formula; symmetry; functional; total-energy difference E − E_C2 [meV per atom]
SiO2; I41/amd; PBE; 201.6